Relaxed structures from a DFT study of the C vacancy at the C core of the 30° Shockley partial in SiC (F-43m)

They can include metastable forms and reference structures, such as a clean host or a free molecule. Learned potentials proposed many of the starting structures, and made any amorphous part.

The defect in the dipole's cell (C287Si288), relaxed in r2SCAN:
575
Lattice="16.4965 -15.1155 0.7512 15.6266 15.1155 -0.6638 0 0 12.3218" pbc="T T T"
C 9.609 7.224 -0.274
Si 20.342 5.354 -0.166
C 20.324 7.235 -0.17
Si 11.405 7.851 -0.189
Si 22.093 7.877 -0.226
C 11.424 9.746 -0.168
Si 13.264 2.819 -0.094
Si 18.617 2.833 -0.082
C 13.218 4.705 -0.144
C 18.573 4.717 -0.124
Si 15.002 5.335 -0.123
C 14.987 7.223 -0.132
Si 16.769 7.852 -0.126
C 16.776 9.739 -0.101
Si 13.221 10.37 -0.106
Si 18.554 10.368 -0.116
C 18.582 12.251 -0.063
Si 11.593 0.299 0.021
C 13.269 12.261 -0.035
Si 15.069 12.898 -0.014
C 9.833 -0.354 0.08
Si 9.959 -2.234 0.221
Si 20.633 -2.188 0.176
C 22.521 -5.337 0.316
C 24.322 -2.761 0.333
Si 8.228 -4.745 0.361
Si 24.315 -4.684 0.386
C 8.22 -2.875 0.357
C 6.46 -5.367 0.458
Si 4.726 -2.227 0.578
Si 26.15 -2.174 0.654
C 4.792 -0.343 0.694
Si 3.077 0.312 0.744
C 31.684 -0.322 0.848
Si 29.93 0.318 0.899
C 3.248 2.202 0.916
C 26.303 -0.285 0.956
Si 5.072 2.793 0.994
Si 26.523 2.897 1.137
C 5.106 4.696 1.054
C 26.544 4.77 1.168
Si 6.908 5.31 1.189
Si 8.709 7.869 1.24
C 8.777 2.152 1.327
C 24.751 2.351 1.257
C 10.525 4.699 1.328
Si 22.994 5.396 1.286
C 22.982 7.265 1.294
Si 10.556 2.806 1.391
Si 21.271 2.849 1.4
C 15.902 4.709 1.425
C 21.236 4.733 1.365
Si 12.312 5.332 1.381
Si 17.677 5.34 1.416
C 12.305 7.224 1.364
C 17.658 7.224 1.409
Si 14.093 7.851 1.406
Si 19.432 7.854 1.383
C 14.107 9.741 1.434
C 19.43 9.733 1.407
C 23.088 -0.309 1.489
Si 19.599 0.321 1.547
C 14.175 2.193 1.467
C 19.515 2.206 1.463
Si 15.948 2.824 1.47
Si 15.894 10.37 1.451
C 15.935 12.26 1.513
Si 17.723 12.896 1.505
C 12.494 -0.326 1.587
C 17.843 -0.318 1.577
Si 8.915 0.272 1.628
Si 14.261 0.308 1.563
Si 24.727 0.531 1.591
C 14.403 -12.902 1.694
Si 16.187 -12.273 1.674
C 16.232 -10.382 1.732
Si 18.019 -9.757 1.744
C 14.446 -5.347 1.747
Si 16.22 -4.719 1.734
C 16.172 -2.834 1.681
Si 12.598 -2.209 1.69
Si 17.942 -2.203 1.679
Si 12.69 -9.735 1.779
C 12.691 -7.854 1.794
C 18.033 -7.866 1.764
Si 14.465 -7.231 1.763
Si 19.822 -7.243 1.799
C 19.812 -5.35 1.778
Si 10.883 -4.725 1.805
Si 21.599 -4.714 1.827
C 10.844 -2.846 1.761
C 21.557 -2.824 1.761
Si 23.334 -2.159 1.784
C 7.325 -0.454 1.838
C 23.417 -7.892 1.916
Si 9.13 -7.228 1.886
C 9.114 -5.35 1.891
Si 7.334 -2.238 1.937
C 25.221 -5.333 1.963
Si 5.574 -4.753 2.025
Si 27.027 -4.728 2.112
C 5.581 -2.891 2.07
C 27.066 -2.834 2.189
Si 28.884 -2.216 2.265
C 2.198 -0.324 2.279
Si 0.447 0.315 2.326
Si 5.778 0.283 2.254
C 29.031 -0.321 2.418
Si 27.297 0.325 2.505
C 5.964 2.174 2.538
C 27.378 2.227 2.646
Si 25.659 5.393 2.728
Si 7.802 2.74 2.789
Si 23.89 2.951 2.825
C 7.81 4.664 2.768
C 23.876 4.804 2.814
Si 9.604 5.318 2.841
C 9.608 7.227 2.807
C 22.163 2.227 2.94
C 13.22 4.707 2.937
Si 20.342 5.351 2.913
C 14.987 7.223 2.949
C 20.323 7.231 2.91
Si 11.403 7.853 2.891
Si 22.094 7.87 2.855
C 11.421 9.75 2.913
Si 22.223 0.334 3.039
C 11.487 2.182 2.964
C 16.854 2.197 3.02
Si 13.265 2.819 2.989
Si 18.618 2.832 2.997
C 18.573 4.716 2.955
Si 15.002 5.336 2.958
Si 16.768 7.852 2.954
C 16.775 9.74 2.981
Si 13.217 10.371 2.976
Si 18.555 10.368 2.964
C 13.26 12.264 3.049
C 18.588 12.257 3.021
C 15.182 -0.32 3.112
C 20.486 -0.31 3.115
Si 11.599 0.296 3.13
Si 16.94 0.311 3.1
Si 15.058 12.898 3.069
C 17.061 -12.905 3.203
Si 18.858 -12.277 3.217
C 13.508 -2.839 3.231
C 18.855 -2.833 3.244
Si 15.268 -2.205 3.206
C 9.851 -0.348 3.209
Si 13.529 -12.265 3.253
C 13.567 -10.375 3.303
C 18.907 -10.386 3.283
Si 20.705 -9.771 3.338
Si 15.347 -9.749 3.281
C 15.355 -7.861 3.299
Si 11.801 -7.232 3.344
Si 17.137 -7.235 3.3
C 11.783 -5.354 3.33
C 17.121 -5.348 3.283
Si 13.55 -4.721 3.285
Si 18.903 -4.721 3.301
Si 9.95 -2.221 3.311
Si 20.629 -2.195 3.261
C 10.028 -7.856 3.402
C 20.724 -7.871 3.352
Si 22.518 -7.242 3.429
C 22.523 -5.332 3.396
C 24.331 -2.75 3.409
C 6.458 -5.376 3.541
Si 8.227 -4.742 3.462
Si 24.319 -4.679 3.465
C 8.203 -2.864 3.475
Si 4.746 -2.23 3.646
Si 26.18 -2.185 3.731
C 4.859 -0.339 3.782
Si 3.109 0.309 3.84
C 31.657 -0.321 3.934
C 26.42 -0.316 4.048
Si 29.908 0.319 3.989
Si 24.774 0.529 3.957
C 3.245 2.205 4.001
Si 5.059 2.82 4.064
C 5.099 4.715 4.14
Si 26.537 2.905 4.222
C 26.549 4.775 4.249
C 24.78 2.344 4.342
Si 6.904 5.319 4.266
Si 8.708 7.873 4.32
C 8.75 2.122 4.408
C 10.517 4.69 4.408
C 21.233 4.73 4.445
Si 22.992 5.392 4.374
C 12.302 7.221 4.444
C 22.983 7.256 4.377
C 14.186 2.196 4.546
C 19.511 2.206 4.543
Si 10.55 2.791 4.465
Si 15.954 2.826 4.549
Si 21.267 2.848 4.483
C 15.905 4.711 4.505
Si 12.31 5.328 4.46
Si 17.678 5.34 4.496
C 17.658 7.223 4.489
Si 14.091 7.849 4.485
Si 19.432 7.85 4.462
C 14.105 9.739 4.513
C 19.428 9.729 4.487
Si 15.891 10.369 4.53
C 23.196 -0.272 4.595
Si 14.292 0.31 4.639
Si 19.588 0.32 4.636
C 15.929 12.258 4.591
Si 17.713 12.897 4.579
C 12.552 -0.328 4.66
C 17.835 -0.318 4.66
C 14.394 -12.901 4.776
Si 16.18 -12.27 4.756
C 16.229 -10.38 4.813
Si 18.017 -9.752 4.825
C 18.033 -7.862 4.845
Si 14.466 -7.23 4.844
C 14.446 -5.346 4.828
Si 16.22 -4.72 4.815
C 10.868 -2.865 4.827
C 16.171 -2.834 4.762
C 21.574 -2.81 4.841
Si 12.616 -2.213 4.765
Si 17.94 -2.204 4.76
Si 8.922 0.248 4.777
Si 12.693 -9.733 4.86
C 12.692 -7.853 4.875
Si 19.822 -7.238 4.88
C 19.816 -5.344 4.859
Si 10.892 -4.741 4.878
Si 21.605 -4.706 4.907
Si 23.363 -2.14 4.871
C 23.416 -7.886 4.998
Si 9.138 -7.254 4.959
C 9.133 -5.396 4.958
C 25.219 -5.33 5.044
Si 5.573 -4.766 5.103
Si 7.341 -2.303 5.09
Si 27.024 -4.727 5.198
C 5.576 -2.9 5.157
C 27.061 -2.834 5.283
C 2.176 -0.322 5.348
Si 28.877 -2.209 5.354
Si 0.436 0.317 5.398
Si 5.704 0.287 5.382
C 29.007 -0.314 5.522
Si 27.25 0.338 5.606
C 5.95 2.176 5.612
C 7.334 -0.493 5.662
C 27.377 2.233 5.733
C 7.807 4.669 5.845
Si 25.657 5.387 5.813
Si 7.795 2.753 5.862
Si 23.895 2.908 5.895
C 23.88 4.78 5.892
Si 9.604 5.32 5.918
C 9.608 7.228 5.887
Si 22.092 7.861 5.933
C 11.502 2.183 6.037
C 22.16 2.227 6.016
C 13.224 4.71 6.016
C 18.573 4.715 6.037
Si 15.004 5.337 6.038
Si 20.341 5.348 5.994
C 14.987 7.224 6.029
C 20.322 7.227 5.99
Si 11.404 7.852 5.971
Si 16.767 7.851 6.034
C 11.423 9.747 5.994
Si 18.548 10.363 6.041
Si 22.257 0.344 6.102
C 16.856 2.198 6.103
Si 13.274 2.824 6.064
Si 18.618 2.832 6.079
C 16.771 9.737 6.06
Si 13.219 10.37 6.056
C 18.568 12.248 6.096
C 13.266 12.262 6.128
Si 15.064 12.898 6.15
C 9.976 -0.367 6.24
C 15.185 -0.32 6.204
C 20.501 -0.304 6.18
Si 11.671 0.297 6.181
Si 16.941 0.312 6.187
C 17.055 -12.902 6.283
Si 13.527 -12.265 6.339
Si 18.852 -12.273 6.296
C 13.51 -2.839 6.317
C 18.857 -2.831 6.324
Si 15.271 -2.205 6.29
Si 20.632 -2.188 6.337
C 13.567 -10.375 6.386
C 18.904 -10.382 6.364
Si 20.701 -9.765 6.421
Si 15.347 -9.749 6.364
C 15.356 -7.861 6.381
C 20.722 -7.868 6.437
Si 11.8 -7.234 6.428
Si 17.137 -7.235 6.382
C 11.783 -5.356 6.416
C 17.122 -5.347 6.365
Si 13.551 -4.722 6.369
Si 18.904 -4.72 6.382
Si 9.993 -2.255 6.371
C 10.026 -7.857 6.491
Si 22.516 -7.242 6.51
C 22.52 -5.333 6.478
Si 8.256 -4.818 6.522
Si 24.315 -4.682 6.548
C 8.278 -2.998 6.512
C 24.322 -2.76 6.494
C 6.465 -5.391 6.615
Si 4.706 -2.233 6.714
Si 26.15 -2.173 6.815
C 4.733 -0.338 6.845
Si 3.045 0.318 6.919
C 31.676 -0.321 7.019
C 26.304 -0.284 7.118
Si 29.925 0.318 7.065
C 3.234 2.21 7.081
Si 5.055 2.817 7.139
C 5.098 4.71 7.224
Si 26.523 2.897 7.3
C 26.544 4.769 7.333
Si 6.904 5.316 7.347
C 7.372 -0.504 7.41
C 24.751 2.35 7.419
Si 22.994 5.391 7.449
Si 8.709 7.871 7.4
C 8.787 2.143 7.467
Si 10.567 2.809 7.534
C 10.526 4.7 7.485
C 21.235 4.731 7.527
Si 12.315 5.334 7.538
C 12.305 7.224 7.525
C 22.984 7.259 7.458
Si 19.433 7.853 7.541
C 14.183 2.195 7.628
C 19.516 2.206 7.625
Si 15.953 2.826 7.631
Si 21.271 2.848 7.562
C 15.904 4.711 7.586
Si 17.678 5.341 7.577
C 17.659 7.225 7.569
Si 14.093 7.852 7.566
C 14.107 9.742 7.595
C 19.432 9.733 7.562
Si 15.894 10.37 7.611
C 17.845 -0.318 7.742
C 23.087 -0.308 7.651
Si 9.008 0.267 7.683
Si 14.288 0.31 7.731
Si 19.6 0.321 7.71
C 15.934 12.26 7.676
Si 17.721 12.896 7.664
Si 16.183 -12.271 7.839
C 16.174 -2.834 7.845
Si 17.943 -2.203 7.842
C 12.537 -0.328 7.757
Si 24.727 0.531 7.753
C 14.399 -12.901 7.858
C 16.23 -10.381 7.896
Si 18.017 -9.755 7.909
Si 12.69 -9.736 7.942
C 18.032 -7.865 7.928
Si 14.466 -7.231 7.926
C 14.447 -5.347 7.911
C 19.812 -5.349 7.942
Si 16.221 -4.719 7.897
C 10.868 -2.861 7.92
C 21.557 -2.823 7.923
Si 12.618 -2.213 7.852
Si 23.334 -2.158 7.945
C 12.691 -7.855 7.958
Si 19.821 -7.241 7.964
Si 10.894 -4.74 7.967
Si 21.598 -4.713 7.989
Si 7.363 -2.304 7.98
C 23.416 -7.889 8.079
Si 9.137 -7.248 8.056
C 9.129 -5.381 8.065
C 25.22 -5.332 8.125
Si 5.578 -4.762 8.168
C 5.593 -2.892 8.2
Si 27.026 -4.727 8.273
Si 5.809 0.268 8.286
C 27.066 -2.834 8.351
Si 28.883 -2.216 8.428
C 2.196 -0.326 8.456
Si 0.445 0.315 8.499
C 29.028 -0.321 8.583
Si 27.296 0.325 8.669
C 5.992 2.145 8.666
C 27.377 2.227 8.81
Si 7.81 2.741 8.924
C 7.815 4.658 8.923
Si 25.66 5.393 8.896
Si 23.89 2.952 8.988
C 23.876 4.805 8.978
Si 9.606 5.316 8.997
C 9.609 7.224 8.967
Si 22.095 7.874 9.014
C 11.484 2.181 9.118
C 22.163 2.227 9.102
Si 13.268 2.82 9.146
C 13.22 4.706 9.096
C 18.575 4.718 9.116
Si 15.004 5.337 9.118
Si 20.343 5.354 9.075
C 14.989 7.224 9.109
C 20.325 7.236 9.07
Si 11.404 7.852 9.052
Si 16.771 7.854 9.114
C 11.421 9.749 9.075
C 16.781 9.742 9.14
Si 13.217 10.371 9.138
Si 18.562 10.37 9.12
Si 22.224 0.334 9.202
C 16.855 2.198 9.183
Si 18.619 2.833 9.16
C 13.261 12.263 9.211
C 18.604 12.26 9.173
Si 15.06 12.898 9.231
C 9.833 -0.355 9.301
C 15.185 -0.32 9.286
C 20.486 -0.309 9.278
Si 11.61 0.302 9.263
Si 16.942 0.312 9.268
C 17.062 -12.905 9.368
Si 13.528 -12.265 9.417
Si 18.859 -12.278 9.382
Si 15.347 -9.749 9.444
C 17.121 -5.347 9.447
C 13.509 -2.838 9.401
C 18.855 -2.833 9.407
Si 9.965 -2.231 9.441
Si 15.271 -2.205 9.373
Si 20.63 -2.194 9.424
C 13.567 -10.375 9.467
C 18.907 -10.388 9.45
Si 20.706 -9.776 9.508
C 15.355 -7.861 9.463
C 20.724 -7.875 9.52
Si 11.802 -7.231 9.511
Si 17.136 -7.235 9.463
C 11.784 -5.353 9.5
Si 13.553 -4.721 9.451
Si 18.903 -4.721 9.464
C 10.029 -7.855 9.576
Si 22.518 -7.244 9.592
C 22.522 -5.333 9.558
Si 8.223 -4.737 9.605
Si 24.318 -4.68 9.627
C 8.199 -2.823 9.577
C 24.331 -2.751 9.571
C 6.459 -5.364 9.696
Si 4.765 -2.237 9.778
Si 26.179 -2.186 9.893
C 4.976 -0.355 9.9
Si 3.16 0.301 9.988
C 31.658 -0.323 10.1
Si 24.773 0.53 10.12
C 26.418 -0.317 10.211
Si 29.908 0.318 10.154
C 3.271 2.192 10.157
Si 5.091 2.776 10.218
C 5.114 4.682 10.304
Si 26.537 2.905 10.385
C 26.55 4.775 10.413
Si 6.911 5.307 10.429
C 24.78 2.345 10.504
Si 22.992 5.399 10.536
C 22.981 7.269 10.539
Si 8.709 7.868 10.481
C 8.73 2.096 10.562
Si 10.555 2.782 10.626
Si 21.267 2.851 10.645
C 10.511 4.68 10.567
C 21.234 4.735 10.607
Si 12.309 5.323 10.62
C 12.301 7.217 10.605
C 17.662 7.229 10.65
Si 14.092 7.848 10.646
Si 19.438 7.86 10.623
C 19.44 9.747 10.646
C 14.177 2.194 10.708
C 19.512 2.208 10.705
Si 15.951 2.825 10.711
C 15.904 4.712 10.666
Si 17.679 5.343 10.657
C 14.108 9.739 10.673
Si 15.896 10.369 10.69
C 15.941 12.26 10.75
Si 17.731 12.895 10.738
C 12.506 -0.326 10.823
C 17.836 -0.318 10.825
C 23.196 -0.272 10.757
Si 8.951 0.226 10.832
Si 14.27 0.309 10.803
Si 19.588 0.321 10.799
C 14.395 -12.902 10.938
Si 16.182 -12.271 10.919
C 16.171 -2.834 10.927
Si 12.603 -2.211 10.928
Si 17.94 -2.203 10.924
C 16.23 -10.381 10.975
Si 18.017 -9.754 10.988
Si 12.694 -9.732 11.023
C 12.692 -7.852 11.04
C 18.033 -7.863 11.007
Si 14.466 -7.23 11.007
Si 19.823 -7.24 11.044
C 14.447 -5.346 10.992
C 19.816 -5.345 11.021
Si 10.886 -4.728 11.042
Si 16.22 -4.719 10.978
C 10.846 -2.846 10.991
C 21.574 -2.811 11.003
Si 23.363 -2.141 11.033
Si 9.131 -7.231 11.125
C 9.116 -5.354 11.124
Si 21.605 -4.707 11.069
C 23.418 -7.895 11.158
C 25.219 -5.334 11.205
Si 7.361 -2.224 11.178
Si 5.589 -4.744 11.263
C 5.599 -2.85 11.31
Si 27.024 -4.729 11.359
C 27.061 -2.835 11.444
Si 28.878 -2.21 11.515
C 2.213 -0.326 11.494
Si 5.821 0.219 11.57
Si 0.457 0.314 11.552
C 29.005 -0.315 11.683
Si 27.25 0.338 11.767
C 6.011 2.116 11.778
C 27.378 2.232 11.894
Si 7.821 2.743 12.048
C 7.814 4.658 12.006
Si 25.655 5.395 11.973
Si 23.895 2.911 12.055
C 23.88 4.785 12.052
Si 9.606 5.316 12.083
C 11.481 2.181 12.202
C 22.16 2.229 12.177
C 20.503 -0.303 12.341
Si 16.932 0.311 12.347
Si 22.257 0.345 12.264
C 16.852 2.198 12.264
C 17.068 -12.906 12.44
C 15.169 -0.32 12.362
Si 13.528 -12.265 12.5
Si 18.867 -12.28 12.454
C 13.568 -10.375 12.547
C 18.91 -10.389 12.522
Si 15.347 -9.749 12.524
C 15.356 -7.861 12.542
Si 17.137 -7.235 12.543
C 17.123 -5.347 12.526
Si 13.547 -4.719 12.53
Si 18.904 -4.72 12.542
C 13.498 -2.835 12.478
C 18.858 -2.831 12.485
Si 15.263 -2.205 12.451
Si 20.709 -9.779 12.58
C 20.725 -7.877 12.595
C 10.022 -7.844 12.65
Si 11.798 -7.227 12.589
C 11.776 -5.347 12.577
Si 22.518 -7.247 12.671
